Simulation summary

With r²SCAN with spin–orbit coupling, we obtain for Y2TiAl3 (space group R-3m) an anisotropy constant K of -0.0091 MJ/m³ and a MCA energy of -0.0071 meV per magnetic atom.

With r²SCAN with spin–orbit coupling, we obtain for Mn2Co2NiRhGa2 (space group P-4m2) an anisotropy constant K of 0.094 MJ/m³, a MCA energy of 0.011 meV per magnetic atom, a magnetic anisotropy field H_K of 0.21 T, a magnetic hardness parameter of 0.31 and a BH_max limit of 152 kJ/m³.

Calculations on Y3Co2 (space group Cmmm) with r²SCAN with spin–orbit coupling yield an anisotropy constant K of 0.021 MJ/m³ and a MCA energy of 0.0076 meV per magnetic atom.

With r²SCAN with spin–orbit coupling, we obtain for MnPt2Cu (space group I4/mmm) an anisotropy constant K of 4.71 MJ/m³ and a MCA energy of 1.7 meV per magnetic atom.

Calculations on WCo2Pt (space group I-4m2) with r²SCAN with spin–orbit coupling yield an anisotropy constant K of -3.97 MJ/m³ and a MCA energy of -0.64 meV per magnetic atom.

With r²SCAN with spin–orbit coupling, we obtain for VRh2Pt6 (space group C2/m) an anisotropy constant K of 0.41 MJ/m³ and a MCA energy of 0.11 meV per magnetic atom.

Calculations on TiNi6Cu (space group P4/mmm) with r²SCAN with spin–orbit coupling yield an anisotropy constant K of 0.099 MJ/m³, a MCA energy of 0.0091 meV per magnetic atom, a magnetic anisotropy field H_K of 0.98 T and a magnetic hardness parameter of 1.38.

Calculations on MoCrP (space group Pnma) with r²SCAN with spin–orbit coupling yield an anisotropy constant K of 1.74 MJ/m³ and a MCA energy of 0.42 meV per magnetic atom.

Calculations on V12FeSn3 (space group Pmmm) with r²SCAN with spin–orbit coupling yield an anisotropy constant K of 0.0002 MJ/m³ and a MCA energy of 0.0003 meV per magnetic atom.

With r²SCAN with spin–orbit coupling, we obtain for Ta4FeP (space group P4/mcc) an anisotropy constant K of -2.98 MJ/m³ and a MCA energy of -1.7 meV per magnetic atom.

Calculations on TaFe2B2 (space group I4/mmm) with r²SCAN with spin–orbit coupling yield an anisotropy constant K of -0.37 MJ/m³ and a MCA energy of -0.058 meV per magnetic atom.

Calculations on Cr3Rh4Ga (space group I4/mmm) with r²SCAN with spin–orbit coupling yield an anisotropy constant K of -2.70 MJ/m³ and a MCA energy of -0.61 meV per magnetic atom.

Calculations on MnSnSb (space group Fddd) with r²SCAN with spin–orbit coupling yield an anisotropy constant K of 0.97 MJ/m³, a MCA energy of 0.39 meV per magnetic atom, a magnetic anisotropy field H_K of 4.2 T, a magnetic hardness parameter of 1.90 and a BH_max limit of 68 kJ/m³.

Calculations on Fe2Ni (space group Pnma) with r²SCAN with spin–orbit coupling yield an anisotropy constant K of 0.38 MJ/m³, a MCA energy of 0.027 meV per magnetic atom, a magnetic anisotropy field H_K of 0.44 T, a magnetic hardness parameter of 0.32 and a BH_max limit of 599 kJ/m³.

Calculations on Ti6Fe5Zn (space group Immm) with r²SCAN with spin–orbit coupling yield an anisotropy constant K of 0.054 MJ/m³ and a MCA energy of 0.011 meV per magnetic atom.

With r²SCAN with spin–orbit coupling, we obtain for CrIr2Pt (space group P4/mmm) an anisotropy constant K of -0.71 MJ/m³ and a MCA energy of -0.25 meV per magnetic atom.